LDA run on ZrTi2Te6 in P-31m, Ta substituting for Ti, 1 in 6 finished: average DOS within approximately ±0.4 eV of the Fermi level = 0.527 states/eV per atom
HSE06 run on Ba2Pt4Ga3Sb in C222, No. 21, La incorporated on the Ba sublattice (La_Ba), 1 out of 6 finished: average DOS within approximately ±0.4 eV of the Fermi level = 0.312 states/eV per atom
r2SCAN run on Ti4CP2N in P-3m1, No. 164 finished: average DOS within approximately ±0.4 eV of the Fermi level = 0.407 states/eV per atom
EV93 run on CaMg6La in P-6m2, No. 187, Ag incorporated on the Mg sublattice (Ag_Mg) (site 1 of 2), 1 out of 36 (remark: doubtful: the cells may differ in a second way, such as a distortion that only some of them made, so their differences needn't come from the stated change) finished: average DOS within approximately ±0.4 eV of the Fermi level = 0.677 states/eV per atom
WC run on ordered In0.375Al0.625P0.75Sb0.25 in Cm, No. 8, neutral Sb on the In site (Sb_In) (site 3 of 3), simulation box of 48 atoms finished: average DOS within approximately ±0.4 eV of the Fermi level = 0.097 states/eV per atom
r2SCAN run on Hf2Nb2C3 in P-1, No. 2, neutral Nb self-interstitial (Nb_i), simulation box of 35 atoms finished: average DOS within approximately ±0.4 eV of the Fermi level = 0.335 states/eV per atom
PBEsol run on NbRhNi4 in F-43m finished: average DOS within approximately ±0.4 eV of the Fermi level = 1.185 states/eV per atom
PBEsol run on Sr6Zn5Al in P2/m, No. 10, Sn incorporated on the Al sublattice (Sn_Al), 1 out of 4 finished: average DOS within approximately ±0.4 eV of the Fermi level = 0.663 states/eV per atom
WC run on rutile vanadium dioxide finished: average DOS within approximately ±0.4 eV of the Fermi level = 0.529 states/eV per atom, near-E_F spin polarization = 84.49 %, maximum local spin moment = 1.015 μB
HSE06 run on TiMnTe8 in P422, No. 89 (remark: doubtful: it relaxed to a cell whose proportions differ from the given one's by over 8%) finished: average DOS within approximately ±0.4 eV of the Fermi level = 0.313 states/eV per atom, near-E_F spin polarization = 17.34 %, maximum local spin moment = 4.549 μB
PBEsol run on HfTi2Si2 in P4/mbm, No. 127 finished: average DOS within approximately ±0.4 eV of the Fermi level = 0.692 states/eV per atom
SOGGA run on ordered ScSe0.25S0.75 in Cmmm, No. 65, Cl incorporated on the S sublattice (Cl_S) (site 1 of 2), 1 out of 12 finished: average DOS within approximately ±0.4 eV of the Fermi level = 0.524 states/eV per atom
OFR2 run on MoPt2Cu in P4/mmm, No. 123, Nb incorporated on the Mo sublattice (Nb_Mo), 1 out of 8 finished: average DOS within approximately ±0.4 eV of the Fermi level = 0.606 states/eV per atom
r2SCAN run on Ta16Ru2C9 in C2/m, No. 12, small pair separation finished: average DOS within approximately ±0.4 eV of the Fermi level = 0.400 states/eV per atom, pair interaction energy (negative = attractive) = 0.156 eV
r2SCAN run on Au3Cu2 in P-3m1, No. 164 finished: average DOS within approximately ±0.4 eV of the Fermi level = 0.305 states/eV per atom
HSE06 run on ordered Hf0.5Ti0.5CuGe2 in P4mm, No. 99, neutral Cu on the Ti site (Cu_Ti), simulation box of 32 atoms finished: average DOS within approximately ±0.4 eV of the Fermi level = 0.302 states/eV per atom
PBEsol run on Nb3Co in Pm-3n, No. 223 finished: average DOS within approximately ±0.4 eV of the Fermi level = 1.044 states/eV per atom, G_H = 89.22 GPa, isotropic Young's modulus in the Voigt–Reuss–Hill (VRH) scheme = 234.2 GPa, elastic stiffness constant C11 = 401.0 GPa, elastic stiffness constant C12 = 111.8 GPa, elastic stiffness constant C44 = 63.90 GPa
HSE06 run on Ti2NbB4 in Immm, No. 71, Sn incorporated on the Nb sublattice (Sn_Nb), 1 out of 5 finished: average DOS within approximately ±0.4 eV of the Fermi level = 0.211 states/eV per atom
HSE06+D3(BJ) run on LaGeI in P-3m1, neutral O interstitial, 24-atom cell finished: average DOS within approximately ±0.4 eV of the Fermi level = 0.188 states/eV per atom
r2SCAN run on ZrCu9Zn2 in C2/m, No. 12, neutral Zr on the Zn site (Zr_Zn), simulation box of 36 atoms finished: average DOS within approximately ±0.4 eV of the Fermi level = 0.451 states/eV per atom
r2SCAN+rVV10+SOC run on ordered Ga0.75Al0.25P0.5Sb0.5 in P3m1, No. 156 finished: average DOS within approximately ±0.4 eV of the Fermi level = 0.046 states/eV per atom
r2SCAN run on CoNiAs in Pnma, No. 62, neutral As vacancy (V_As), simulation box of 24 atoms finished: average DOS within approximately ±0.4 eV of the Fermi level = 0.642 states/eV per atom, near-E_F spin polarization = -20.16 %, total spin magnetic moment of the cell = 4.347 μB, maximum local spin moment = 1.585 μB
r2SCAN run on Y6AuAg5 in P2/m, No. 10, Hg incorporated on the Au sublattice (Hg_Au), 1 out of 4 finished: average DOS within approximately ±0.4 eV of the Fermi level = 0.652 states/eV per atom
HSE06 run on cubic rhenium trioxide, Br incorporated on the O sublattice (Br_O), 1 out of 24 finished: average DOS within approximately ±0.4 eV of the Fermi level = 0.211 states/eV per atom